Simulation summary

Crystal; Space group; Case; Theory; Remark; Electron effective mass [m_e]
KBiHf2O6; Pmm2; +1.5% uniaxial strain along [100]; DFT-PBEsol; doubtful; 1.35
SnTe; -; sheet; optB86b-vdW; doubtful; 0.09
PbHg₂SeTe₂; Imm2; -; DFT (LDA); doubtful; 0.21
TiPtS4; P2/m; on the lattice of HfPtS4; DFT-PBE; doubtful; 1.38
Ni₃TeO₆; R3; -; DFT-PBEsol; doubtful: the gap is so narrow that the bands may be inverted; 0.46
ScAlSi₂O₇; C2; -; mBJ; doubtful; 6.15
AlInO₃; R3c; under biaxial strain of +1.6% in the (0001) plane; AM05; -; 0.27
SrCaTi₂O₆; Cmcm; +2% (001) biaxial strain, out-of-plane dimension fixed; DFT-PBEsol; doubtful: differences from other cells or methods may come from unequal k-meshes, smearings or other settings; 0.68
CsScCl₄; P4₂/nmc; +2% (001) biaxial strain, out-of-plane dimension fixed; DFT-PBEsol; doubtful; 4.06
SnZnO₂; P4mm; -; PBE+D3; doubtful; 0.32
MnBr2; C2/m; +1.6% biaxial strain in the (001) plane; DFT (LDA); doubtful; 2.05
InAlAs2; P3m1; -; optB88-vdW; -; 0.05
K₂LiSb; Cmcm; -; WC; -; 0.15
Ga₄Se₃S; P3m1; under biaxial strain of -4.5% in the (0001) plane; r²SCAN+rVV10; doubtful; 0.53
Mn₂AlTaO₆; Fm-3m; -; DFT-PBEsol; not the ground state; 0.27
Cd₄ZnS₃Se₂; R3m; under biaxial strain of +2.4% in the (0001) plane; DFT-r2SCAN; -; 0.13
Zn2SnSiO6; R3; +3% biaxial strain in the (0001) plane; optB88-vdW; -; 0.22
CuGaTi₂O₆; R3; +0.8% uniaxial deformation along [1-100]; DFT-PBE; doubtful; 3.12
nitratine (NaNO3); R-3c; -; DFT-r2SCAN; -; 2.60
K₃Cl₂Br; P-3m1; +2% (0001) biaxial strain, out-of-plane dimension fixed; LDA (VWN); -; 0.37
Pb2SSe; -; sheet; DFT-r2SCAN; doubtful; 0.14
ScNbO₄; P-4m2; -; DFT-PBEsol; doubtful; 0.60
Ca₃In₂N₄; C2/c; -; DFT-PBEsol; -; 0.15
Sc₂S₂Se; I-4m2; -; DFT (LDA); doubtful: the gap is so narrow that the bands may be inverted; 0.22